First-principles data

| Crystal | System | Functional | Remark | Result |
|---|---|---|---|---|
| amorphous In-Zn-O with In:Zn = 1:2 | O atom (of a hydroxyl; neighbours In at 2.12 Å (which has 6 O), In at 2.14 Å (6 O); H at 0.978 Å; 0.98 Å from the defect) at interstitial H (charge +1; as a hydroxyl; nearest metals Zn at 2.3 Å, In at 2.5 Å, In at 2.6 Å, In at 2.8 Å and In at 2.9 Å), broadening = 1 eV, energy calibrated to expt. ZnO peak | LAK with a full core hole on r²SCAN geometries | such values missed their lab check; a learned potential made the glass | O K-edge XANES onset energy at σ = 0.25 Mb 533.22 eV; centre of gravity of the oxygen K-edge X-ray absorption spectrum over 528–548 eV 539.41 eV; photon energy of the 1st of 4 absorption maxima at the oxygen K edge 534.6 eV; energy position of oxygen K-edge XANES peak 2 of 4 536.5 eV; position of the 3rd of 4 oxygen K-edge X-ray absorption peaks 537.7 eV; O K-edge NEXAFS peak position (4th of 4) 540.2 eV |
| In-Ga-Zn oxide (amorphous, 4:1:1 metal atomic ratio) | O atom (neighbours In at 2.02 Å (which has 5 O), In at 2.03 Å (6 O), Zn at 2.09 Å (5 O); 3.99 Å from the defect) at an O vacancy (charge +2; the missing O was bonded to 4 In; nearest metals In at 2.0 Å, In at 2.6 Å, In at 2.6 Å, In at 2.7 Å and In at 3.6 Å), broadening = 1 eV, energy calibrated to expt. ZnO peak | r²SCAN with half a core hole | such values missed their lab check; a learned potential made the glass; includes a lasting rearrangement of the glass | O K-edge XANES onset energy at σ = 0.25 Mb 531.08 eV; centre of gravity of the oxygen K-edge X-ray absorption spectrum over 528–548 eV 538.59 eV; photon energy of the 1st of 4 absorption maxima at the oxygen K edge 534.5 eV; energy position of oxygen K-edge XANES peak 2 of 4 536.5 eV; position of the 3rd of 4 oxygen K-edge X-ray absorption peaks 538.9 eV; O K-edge NEXAFS peak position (4th of 4) 544.7 eV |
| amorphous Ga-Zn-O with Ga:Zn = 1:5 | O atom (neighbours Zn at 1.95 Å (which has 4 O), Zn at 1.95 Å (4 O), Zn at 1.96 Å (4 O), Zn at 2.05 Å (4 O)), non-defective cell, melt-quench realization 4, spectrum broadened by 1 eV, photon energies calibrated using the experimental ZnO peak | r²SCAN with half a core hole | such values missed their lab check; a learned potential made the glass | O K-edge XANES onset energy at σ = 0.25 Mb 532.30 eV; centre of gravity of the oxygen K-edge X-ray absorption spectrum over 528–548 eV 538.81 eV; photon energy of the 1st of 2 absorption maxima at the oxygen K edge 536.3 eV; energy position of oxygen K-edge XANES peak 2 of 2 538.3 eV |
| amorphous Ga-Zn-O with Ga:Zn = 1:1 | O atom (of a hydroxyl; neighbours Ga at 1.88 Å (which has 4 O), Zn at 2.07 Å (5 O), Zn at 2.27 Å (5 O); H at 1.001 Å; 1.0 Å from the defect) at interstitial H (charge +1; as a hydroxyl; nearest metals Ga at 2.2 Å, Zn at 2.4 Å, Zn at 2.5 Å, Zn at 2.6 Å and Ga at 2.7 Å), broadening = 1 eV, energy calibrated to expt. ZnO peak | LAK with a full core hole on r²SCAN geometries | such values missed their lab check; a learned potential made the glass | O K-edge XANES onset energy at σ = 0.25 Mb 534.11 eV; centre of gravity of the oxygen K-edge X-ray absorption spectrum over 528–548 eV 539.46 eV; photon energy hν of the single maximum in the O K-edge photoabsorption cross-section 537.7 eV |
| amorphous In-Ga-Zn oxide (In:Ga:Zn = 1:4:1) | O atom (neighbours Zn at 1.95 Å (which has 5 O), Zn at 1.97 Å (4 O), Zn at 2.09 Å (4 O), In at 2.12 Å (5 O)), defect-free, quenched sample 4, 1 eV broadening, energy scale calibrated to ZnO's measured peak | r²SCAN with half a core hole | such values missed their lab check; a learned potential made the glass | O K-edge XANES onset energy at σ = 0.25 Mb 531.70 eV; centre of gravity of the oxygen K-edge X-ray absorption spectrum over 528–548 eV 539.03 eV; photon energy of the 1st of 3 absorption maxima at the oxygen K edge 534.1 eV; energy position of oxygen K-edge XANES peak 2 of 3 538.0 eV; position of the 3rd of 3 oxygen K-edge X-ray absorption peaks 543.1 eV |
| amorphous In-Ga-O with In:Ga = 1:2 | O atom (neighbours Ga at 1.77 Å (which has 4 O), In at 2.01 Å (5 O)), non-defective cell, melt-quench realization 4, spectrum broadened by 1 eV, photon energies calibrated using the experimental ZnO peak | LAK with a full core hole on r²SCAN geometries | such values missed their lab check; a learned potential made the glass | O K-edge XANES onset energy at σ = 0.25 Mb 530.55 eV; centre of gravity of the oxygen K-edge X-ray absorption spectrum over 528–548 eV 538.01 eV; photon energy of the 1st of 3 absorption maxima at the oxygen K edge 534.8 eV; energy position of oxygen K-edge XANES peak 2 of 3 537.6 eV; position of the 3rd of 3 oxygen K-edge X-ray absorption peaks 540.7 eV |
| amorphous In-Zn oxide (In:Zn = 1:3) | O atom (neighbours Zn at 1.81 Å (which has 3 O), Zn at 1.88 Å (4 O), Zn at 2.06 Å (4 O), Zn at 2.07 Å (4 O); 2.76 Å from the defect) at an O vacancy (charge +2; the missing O was bonded to 1 In and 3 Zn; nearest metals Zn at 2.4 Å, In at 2.4 Å, Zn at 2.5 Å, Zn at 2.7 Å and Zn at 2.9 Å), 1 eV broadening, energy scale calibrated to ZnO's measured peak | r²SCAN with half a core hole | such values missed their lab check; a learned potential made the glass | O K-edge XANES onset energy at σ = 0.25 Mb 531.58 eV; centre of gravity of the oxygen K-edge X-ray absorption spectrum over 528–548 eV 538.89 eV; photon energy of the 1st of 2 absorption maxima at the oxygen K edge 536.2 eV; energy position of oxygen K-edge XANES peak 2 of 2 538.1 eV |
| amorphous In-Ga-O with In:Ga = 3:1 | O atom (neighbours Ga at 1.90 Å (which has 4 O), Ga at 1.96 Å (6 O), In at 2.08 Å (5 O)), non-defective cell, melt-quench realization 7, spectrum broadened by 1 eV, photon energies calibrated using the experimental ZnO peak | r²SCAN with a full core hole | such values missed their lab check; a learned potential made the glass | O K-edge XANES onset energy at σ = 0.25 Mb 531.44 eV; centre of gravity of the oxygen K-edge X-ray absorption spectrum over 528–548 eV 538.55 eV; photon energy of the 1st of 2 absorption maxima at the oxygen K edge 534.8 eV; energy position of oxygen K-edge XANES peak 2 of 2 539.2 eV |
| amorphous In-Ga-O with In:Ga = 1:5 | O atom (neighbours Ga at 1.83 Å (which has 4 O), Ga at 1.89 Å (5 O), In at 2.14 Å (5 O)), non-defective cell, melt-quench realization 4, spectrum broadened by 1 eV, photon energies calibrated using the experimental ZnO peak | LAK with a full core hole on r²SCAN geometries | such values missed their lab check; a learned potential made the glass | O K-edge XANES onset energy at σ = 0.25 Mb 532.26 eV; centre of gravity of the oxygen K-edge X-ray absorption spectrum over 528–548 eV 538.92 eV; photon energy of the 1st of 3 absorption maxima at the oxygen K edge 534.0 eV; energy position of oxygen K-edge XANES peak 2 of 3 536.0 eV; position of the 3rd of 3 oxygen K-edge X-ray absorption peaks 540.1 eV |
| amorphous In-Ga-O with In:Ga = 2:1 | O atom (neighbours Ga at 1.84 Å (which has 4 O), In at 2.10 Å (5 O), In at 2.11 Å (5 O)), non-defective cell, melt-quench realization 8, spectrum broadened by 1 eV, photon energies calibrated using the experimental ZnO peak | r²SCAN with a full core hole | such values missed their lab check; a learned potential made the glass | O K-edge XANES onset energy at σ = 0.25 Mb 532.14 eV; centre of gravity of the oxygen K-edge X-ray absorption spectrum over 528–548 eV 538.37 eV; photon energy of the 1st of 2 absorption maxima at the oxygen K edge 533.9 eV; energy position of oxygen K-edge XANES peak 2 of 2 535.6 eV |
| In-Ga-Zn oxide (amorphous, 3:1:1 metal atomic ratio) | O atom (of a hydroxyl; neighbours In at 2.20 Å (which has 5 O), In at 2.22 Å (5 O), In at 2.40 Å (6 O); H at 1.003 Å; 1.0 Å from the defect) at interstitial H (charge +1; as a hydroxyl; nearest metals In at 2.6 Å, Ga at 2.7 Å, In at 2.7 Å, In at 2.8 Å and In at 2.8 Å), broadening = 1 eV, energy calibrated to expt. ZnO peak | r²SCAN with half a core hole | such values missed their lab check; a learned potential made the glass | O K-edge XANES onset energy at σ = 0.25 Mb 532.51 eV; centre of gravity of the oxygen K-edge X-ray absorption spectrum over 528–548 eV 539.89 eV; photon energy of the 1st of 4 absorption maxima at the oxygen K edge 534.1 eV; energy position of oxygen K-edge XANES peak 2 of 4 535.8 eV; position of the 3rd of 4 oxygen K-edge X-ray absorption peaks 541.0 eV; O K-edge NEXAFS peak position (4th of 4) 546.1 eV |
| amorphous In-Zn oxide (In:Zn = 2:1) | O atom (of a hydroxyl; neighbours In at 2.13 Å (which has 6 O), In at 2.16 Å (6 O); H at 0.992 Å; 0.99 Å from the defect) at interstitial H (charge +1; as a hydroxyl; nearest metals In at 2.6 Å, In at 2.7 Å, In at 3.0 Å, In at 3.1 Å and In at 3.1 Å), 1 eV broadening, energy scale calibrated to ZnO's measured peak | r²SCAN with a full core hole | such values missed their lab check; a learned potential made the glass; includes a lasting rearrangement of the glass | O K-edge XANES onset energy at σ = 0.25 Mb 532.77 eV; centre of gravity of the oxygen K-edge X-ray absorption spectrum over 528–548 eV 539.38 eV; photon energy of the 1st of 2 absorption maxima at the oxygen K edge 534.3 eV; energy position of oxygen K-edge XANES peak 2 of 2 539.3 eV |
| amorphous In-Ga-Zn oxide (In:Ga:Zn = 2:1:1) | O atom (of a hydroxyl; neighbours Ga at 1.98 Å (which has 4 O), Zn at 2.26 Å (5 O), In at 2.28 Å (6 O); H at 1.016 Å; 1.02 Å from the defect) at interstitial H (charge +1; as a hydroxyl; nearest metals Ga at 2.3 Å, Zn at 2.5 Å, In at 2.7 Å, Ga at 2.7 Å and Zn at 2.8 Å), 1 eV broadening, energy scale calibrated to ZnO's measured peak | r²SCAN with half a core hole | such values missed their lab check; a learned potential made the glass | O K-edge XANES onset energy at σ = 0.25 Mb 533.65 eV; centre of gravity of the oxygen K-edge X-ray absorption spectrum over 528–548 eV 540.14 eV; photon energy of the 1st of 2 absorption maxima at the oxygen K edge 539.5 eV; energy position of oxygen K-edge XANES peak 2 of 2 541.7 eV |
| amorphous InGaZnO4 of low density (5.24 g/cm³) | O atom (neighbours Zn at 1.92 Å (which has 4 O), In at 2.07 Å (4 O), In at 2.12 Å (4 O); 1.87 Å from the defect) at an O vacancy (charge +2; the missing O was bonded to 1 In, 1 Ga and 1 Zn; nearest metals Zn at 1.8 Å, In at 2.3 Å, Ga at 2.5 Å, Ga at 3.5 Å and In at 4.0 Å), 1 eV broadening, energy scale calibrated to ZnO's measured peak | r²SCAN with half a core hole | such values missed their lab check; a learned potential made the glass; includes a lasting rearrangement of the glass | O K-edge XANES onset energy at σ = 0.25 Mb 531.48 eV; centre of gravity of the oxygen K-edge X-ray absorption spectrum over 528–548 eV 538.40 eV; photon energy of the 1st of 2 absorption maxima at the oxygen K edge 534.2 eV; energy position of oxygen K-edge XANES peak 2 of 2 545.7 eV |
| amorphous Ga-Zn-O with Ga:Zn = 1:2 | O atom (neighbours Ga at 1.92 Å (which has 5 O), Zn at 1.93 Å (4 O), Zn at 1.95 Å (4 O), Zn at 2.39 Å (5 O)), non-defective cell, melt-quench realization 1, spectrum broadened by 1 eV, photon energies calibrated using the experimental ZnO peak | LAK with a full core hole on r²SCAN geometries | such values missed their lab check; a learned potential made the glass | O K-edge XANES onset energy at σ = 0.25 Mb 532.26 eV; centre of gravity of the oxygen K-edge X-ray absorption spectrum over 528–548 eV 538.64 eV; photon energy of the 1st of 3 absorption maxima at the oxygen K edge 534.1 eV; energy position of oxygen K-edge XANES peak 2 of 3 540.5 eV; position of the 3rd of 3 oxygen K-edge X-ray absorption peaks 544.9 eV |
| amorphous Ga2O3 | O atom (of a hydroxyl; neighbours Ga at 1.87 Å (which has 4 O), Ga at 1.98 Å (5 O); H at 0.967 Å; 0.97 Å from the defect) at interstitial H (charge +1; as a hydroxyl; nearest metals Ga at 2.4 Å, Ga at 2.4 Å, Ga at 2.8 Å, Ga at 3.0 Å and Ga at 3.3 Å), broadening = 1 eV, energy calibrated to expt. ZnO peak | LAK with a full core hole on r²SCAN geometries | such values missed their lab check; a learned potential made the glass | O K-edge XANES onset energy at σ = 0.25 Mb 534.14 eV; centre of gravity of the oxygen K-edge X-ray absorption spectrum over 528–548 eV 539.79 eV; photon energy of the 1st of 3 absorption maxima at the oxygen K edge 535.5 eV; energy position of oxygen K-edge XANES peak 2 of 3 537.8 eV; position of the 3rd of 3 oxygen K-edge X-ray absorption peaks 541.0 eV |
| amorphous In-Zn-O with In:Zn = 5:1 | O atom (neighbours Zn at 1.92 Å (which has 4 O), In at 2.12 Å (5 O), In at 2.20 Å (6 O)), non-defective cell, melt-quench realization 3, spectrum broadened by 1 eV, photon energies calibrated using the experimental ZnO peak | LAK with a full core hole on r²SCAN geometries | such values missed their lab check; a learned potential made the glass | O K-edge XANES onset energy at σ = 0.25 Mb 530.82 eV; centre of gravity of the oxygen K-edge X-ray absorption spectrum over 528–548 eV 538.47 eV; photon energy of the 1st of 2 absorption maxima at the oxygen K edge 532.6 eV; energy position of oxygen K-edge XANES peak 2 of 2 535.9 eV |
| In-Ga-Zn oxide (amorphous, 1:1:4 metal atomic ratio) | mean spectrum of 48 random O atoms, pristine, broadened by 1 eV, energies aligned to the experimental peak of ZnO | r²SCAN with half a core hole | such values missed their lab check; a learned potential made the glass | O K-edge XANES onset energy at σ = 0.25 Mb 531.92 eV; centre of gravity of the oxygen K-edge X-ray absorption spectrum over 528–548 eV 538.84 eV; photon energy hν of the single maximum in the O K-edge photoabsorption cross-section 536.9 eV |
| amorphous In-Ga-Zn oxide (In:Ga:Zn = 1:3:6) | O atom (neighbours Zn at 1.90 Å (which has 3 O), Zn at 1.97 Å (4 O), Zn at 2.02 Å (4 O), Zn at 2.05 Å (4 O); 2.74 Å from the defect) at an O vacancy (charge +2; the missing O was bonded to 1 Ga and 3 Zn; nearest metals Zn at 2.3 Å, Zn at 2.5 Å, Zn at 2.6 Å, Ga at 2.8 Å and Zn at 3.2 Å), 1 eV broadening, energy scale calibrated to ZnO's measured peak | r²SCAN with half a core hole | such values missed their lab check; a learned potential made the glass; includes a lasting rearrangement of the glass | O K-edge XANES onset energy at σ = 0.25 Mb 531.95 eV; centre of gravity of the oxygen K-edge X-ray absorption spectrum over 528–548 eV 538.62 eV; photon energy of the 1st of 2 absorption maxima at the oxygen K edge 534.1 eV; energy position of oxygen K-edge XANES peak 2 of 2 537.7 eV |
| In-Ga-Zn oxide (amorphous, 2:1:3 metal atomic ratio) | O atom (neighbours Ga at 1.86 Å (which has 4 O), Zn at 2.02 Å (4 O), Zn at 2.04 Å (4 O), In at 2.20 Å (5 O)), non-defective cell, melt-quench realization 2, spectrum broadened by 1 eV, photon energies calibrated using the experimental ZnO peak | r²SCAN with a full core hole | such values missed their lab check; a learned potential made the glass | O K-edge XANES onset energy at σ = 0.25 Mb 532.64 eV; centre of gravity of the oxygen K-edge X-ray absorption spectrum over 528–548 eV 538.39 eV; photon energy of the 1st of 3 absorption maxima at the oxygen K edge 534.9 eV; energy position of oxygen K-edge XANES peak 2 of 3 537.7 eV; position of the 3rd of 3 oxygen K-edge X-ray absorption peaks 546.2 eV |
| amorphous In-Ga-O with In:Ga = 1:1 | O atom (of a hydroxyl; neighbours In at 2.22 Å (which has 5 O), In at 2.23 Å (5 O), In at 2.23 Å (6 O); H at 1.019 Å; 1.02 Å from the defect) at interstitial H (charge +1; as a hydroxyl; nearest metals Ga at 2.4 Å, In at 2.6 Å, In at 2.6 Å, In at 2.7 Å and In at 2.9 Å), broadening = 1 eV, energy calibrated to expt. ZnO peak | r²SCAN with a full core hole | such values missed their lab check; a learned potential made the glass | O K-edge XANES onset energy at σ = 0.25 Mb 532.99 eV; centre of gravity of the oxygen K-edge X-ray absorption spectrum over 528–548 eV 539.59 eV; photon energy of the 1st of 3 absorption maxima at the oxygen K edge 534.0 eV; energy position of oxygen K-edge XANES peak 2 of 3 539.9 eV; position of the 3rd of 3 oxygen K-edge X-ray absorption peaks 546.2 eV |
| amorphous Ga-Zn-O with Ga:Zn = 5:1 | O atom (of a hydroxyl; neighbours Ga at 1.89 Å (which has 4 O), Ga at 1.92 Å (4 O); H at 0.972 Å; 0.97 Å from the defect) at interstitial H (charge +1; as a hydroxyl; nearest metals Ga at 2.4 Å, Ga at 2.5 Å, Ga at 2.9 Å, Ga at 3.1 Å and Zn at 3.3 Å), broadening = 1 eV, energy calibrated to expt. ZnO peak | LAK with a full core hole on r²SCAN geometries | such values missed their lab check; a learned potential made the glass | O K-edge XANES onset energy at σ = 0.25 Mb 534.61 eV; centre of gravity of the oxygen K-edge X-ray absorption spectrum over 528–548 eV 539.64 eV; photon energy of the 1st of 3 absorption maxima at the oxygen K edge 536.4 eV; energy position of oxygen K-edge XANES peak 2 of 3 539.0 eV; position of the 3rd of 3 oxygen K-edge X-ray absorption peaks 546.0 eV |
| amorphous In-Ga-Zn oxide (In:Ga:Zn = 1:3:2) | O atom (neighbours Ga at 1.83 Å (which has 4 O), Ga at 1.89 Å (4 O), Zn at 2.18 Å (5 O), In at 2.50 Å (6 O); 3.86 Å from the defect) at an O vacancy (charge +2; the missing O was bonded to 3 Ga; nearest metals Ga at 1.9 Å, Ga at 2.1 Å, Ga at 2.4 Å, Ga at 3.3 Å and Ga at 3.3 Å), 1 eV broadening, energy scale calibrated to ZnO's measured peak | LAK with a full core hole on r²SCAN geometries | such values missed their lab check; a learned potential made the glass; includes a lasting rearrangement of the glass | O K-edge XANES onset energy at σ = 0.25 Mb 532.44 eV; centre of gravity of the oxygen K-edge X-ray absorption spectrum over 528–548 eV 538.32 eV; photon energy of the 1st of 3 absorption maxima at the oxygen K edge 534.4 eV; energy position of oxygen K-edge XANES peak 2 of 3 537.1 eV; position of the 3rd of 3 oxygen K-edge X-ray absorption peaks 540.6 eV |
| amorphous Ga-Zn-O with Ga:Zn = 2:1 | O atom (neighbours Ga at 1.76 Å (which has 4 O), Ga at 1.77 Å (4 O); 3.58 Å from the defect) at an O vacancy (charge +2; the missing O was bonded to 3 Ga and 1 Zn; nearest metals Ga at 2.4 Å, Ga at 2.4 Å, Ga at 2.5 Å, Zn at 2.7 Å and Zn at 3.0 Å), broadening = 1 eV, energy calibrated to expt. ZnO peak | LAK with a full core hole on r²SCAN geometries | such values missed their lab check; a learned potential made the glass; includes a lasting rearrangement of the glass | O K-edge XANES onset energy at σ = 0.25 Mb 531.45 eV; centre of gravity of the oxygen K-edge X-ray absorption spectrum over 528–548 eV 538.51 eV; photon energy of the 1st of 4 absorption maxima at the oxygen K edge 534.2 eV; energy position of oxygen K-edge XANES peak 2 of 4 536.8 eV; position of the 3rd of 4 oxygen K-edge X-ray absorption peaks 538.2 eV; O K-edge NEXAFS peak position (4th of 4) 546.0 eV |
| amorphous In-Ga-Zn oxide (In:Ga:Zn = 2:1:2) | O atom (of a hydroxyl; neighbours Ga at 2.00 Å (which has 5 O), In at 2.13 Å (5 O), In at 2.47 Å (5 O); H at 1.000 Å; 1.0 Å from the defect) at interstitial H (charge +1; as a hydroxyl; nearest metals Zn at 2.5 Å, Ga at 2.5 Å, Zn at 2.5 Å, In at 2.7 Å and In at 2.7 Å), 1 eV broadening, energy scale calibrated to ZnO's measured peak | LAK with a full core hole on r²SCAN geometries | such values missed their lab check; a learned potential made the glass; includes a lasting rearrangement of the glass | O K-edge XANES onset energy at σ = 0.25 Mb 533.37 eV; centre of gravity of the oxygen K-edge X-ray absorption spectrum over 528–548 eV 539.85 eV; photon energy of the 1st of 2 absorption maxima at the oxygen K edge 535.5 eV; energy position of oxygen K-edge XANES peak 2 of 2 539.4 eV |
| In-Ga-Zn oxide (amorphous, 2:3:1 metal atomic ratio) | O atom (of a hydroxyl; neighbours Ga at 1.88 Å (which has 4 O), Ga at 1.95 Å (5 O); H at 1.011 Å; 1.01 Å from the defect) at interstitial H (charge +1; as a hydroxyl; nearest metals Ga at 2.3 Å, Ga at 2.5 Å, Ga at 2.5 Å, Ga at 2.9 Å and Zn at 3.0 Å), broadening = 1 eV, energy calibrated to expt. ZnO peak | r²SCAN with a full core hole | such values missed their lab check; a learned potential made the glass; includes a lasting rearrangement of the glass | O K-edge XANES onset energy at σ = 0.25 Mb 533.83 eV; centre of gravity of the oxygen K-edge X-ray absorption spectrum over 528–548 eV 540.06 eV; photon energy of the 1st of 4 absorption maxima at the oxygen K edge 534.9 eV; energy position of oxygen K-edge XANES peak 2 of 4 538.7 eV; position of the 3rd of 4 oxygen K-edge X-ray absorption peaks 540.8 eV; O K-edge NEXAFS peak position (4th of 4) 546.5 eV |
| amorphous In-Zn-O with In:Zn = 1:1 | O atom (neighbours In at 2.05 Å (which has 5 O), In at 2.09 Å (5 O), In at 2.21 Å (6 O)), non-defective cell, melt-quench realization 7, spectrum broadened by 1 eV, photon energies calibrated using the experimental ZnO peak | r²SCAN with a full core hole | such values missed their lab check; a learned potential made the glass | O K-edge XANES onset energy at σ = 0.25 Mb 530.97 eV; centre of gravity of the oxygen K-edge X-ray absorption spectrum over 528–548 eV 538.25 eV; photon energy of the 1st of 4 absorption maxima at the oxygen K edge 533.5 eV; energy position of oxygen K-edge XANES peak 2 of 4 536.7 eV; position of the 3rd of 4 oxygen K-edge X-ray absorption peaks 538.9 eV; O K-edge NEXAFS peak position (4th of 4) 545.3 eV |
| In-Ga-Zn oxide (amorphous, 1:2:1 metal atomic ratio) | O atom (neighbours Ga at 1.84 Å (which has 4 O), Zn at 1.93 Å (4 O), Zn at 1.96 Å (4 O)), non-defective cell, melt-quench realization 8, spectrum broadened by 1 eV, photon energies calibrated using the experimental ZnO peak | r²SCAN with half a core hole | such values missed their lab check; a learned potential made the glass | O K-edge XANES onset energy at σ = 0.25 Mb 532.11 eV; centre of gravity of the oxygen K-edge X-ray absorption spectrum over 528–548 eV 538.93 eV; photon energy of the 1st of 3 absorption maxima at the oxygen K edge 535.5 eV; energy position of oxygen K-edge XANES peak 2 of 3 537.7 eV; position of the 3rd of 3 oxygen K-edge X-ray absorption peaks 541.6 eV |
| amorphous In2O3 | O atom (neighbours In at 2.05 Å (which has 4 O), In at 2.09 Å (5 O), In at 2.10 Å (6 O); 2.91 Å from the defect) at an O vacancy (charge 0; the missing O was bonded to 4 In; nearest metals In at 1.9 Å, In at 2.1 Å, In at 2.3 Å, In at 2.8 Å and In at 3.9 Å), broadening = 1 eV, energy calibrated to expt. ZnO peak | r²SCAN with a full core hole | such values missed their lab check; a learned potential made the glass; the structure isn't a minimum in HSE06; it may ionize in a larger cell | O K-edge XANES onset energy at σ = 0.25 Mb 530.95 eV; centre of gravity of the oxygen K-edge X-ray absorption spectrum over 528–548 eV 538.45 eV; photon energy of the 1st of 2 absorption maxima at the oxygen K edge 533.7 eV; energy position of oxygen K-edge XANES peak 2 of 2 539.2 eV |
| In-Ga-Zn oxide (amorphous, 1:1:2 metal atomic ratio) | O atom (of a hydroxyl; neighbours Zn at 1.97 Å (which has 4 O), Zn at 2.00 Å (4 O), Zn at 2.38 Å (4 O); H at 0.982 Å; 0.98 Å from the defect) at interstitial H (charge +1; as a hydroxyl; nearest metals Zn at 2.3 Å, Zn at 2.4 Å, Ga at 2.8 Å, Zn at 3.1 Å and Ga at 3.2 Å), broadening = 1 eV, energy calibrated to expt. ZnO peak | r²SCAN with half a core hole | such values missed their lab check; a learned potential made the glass | O K-edge XANES onset energy at σ = 0.25 Mb 533.41 eV; centre of gravity of the oxygen K-edge X-ray absorption spectrum over 528–548 eV 540.20 eV; photon energy of the 1st of 3 absorption maxima at the oxygen K edge 539.2 eV; energy position of oxygen K-edge XANES peak 2 of 3 541.3 eV; position of the 3rd of 3 oxygen K-edge X-ray absorption peaks 547.3 eV |
| amorphous In-Ga-Zn oxide (In:Ga:Zn = 10:1:1) | O atom (neighbours In at 2.08 Å (which has 3 O), In at 2.12 Å (5 O), In at 2.26 Å (5 O), In at 2.52 Å (6 O); 2.87 Å from the defect) at an O vacancy (charge 0; the missing O was bonded to 4 In; nearest metals In at 1.4 Å, In at 2.1 Å, In at 2.2 Å, In at 2.5 Å and In at 3.8 Å), 1 eV broadening, energy scale calibrated to ZnO's measured peak | r²SCAN with a full core hole | such values missed their lab check; a learned potential made the glass; it may ionize in a larger cell | O K-edge XANES onset energy at σ = 0.25 Mb 531.23 eV; centre of gravity of the oxygen K-edge X-ray absorption spectrum over 528–548 eV 537.98 eV; photon energy of the 1st of 4 absorption maxima at the oxygen K edge 532.9 eV; energy position of oxygen K-edge XANES peak 2 of 4 535.8 eV; position of the 3rd of 4 oxygen K-edge X-ray absorption peaks 538.8 eV; O K-edge NEXAFS peak position (4th of 4) 543.6 eV |
| In-Ga-Zn oxide (amorphous, 3:2:1 metal atomic ratio) | O atom (neighbours Ga at 1.92 Å (which has 4 O), In at 2.27 Å (6 O), Zn at 2.28 Å (5 O), In at 2.33 Å (6 O), In at 2.51 Å (6 O)), non-defective cell, melt-quench realization 5, spectrum broadened by 1 eV, photon energies calibrated using the experimental ZnO peak | LAK with a full core hole on r²SCAN geometries | such values missed their lab check; a learned potential made the glass | O K-edge XANES onset energy at σ = 0.25 Mb 531.74 eV; centre of gravity of the oxygen K-edge X-ray absorption spectrum over 528–548 eV 538.20 eV; photon energy of the 1st of 4 absorption maxima at the oxygen K edge 533.2 eV; energy position of oxygen K-edge XANES peak 2 of 4 535.4 eV; position of the 3rd of 4 oxygen K-edge X-ray absorption peaks 537.7 eV; O K-edge NEXAFS peak position (4th of 4) 542.0 eV |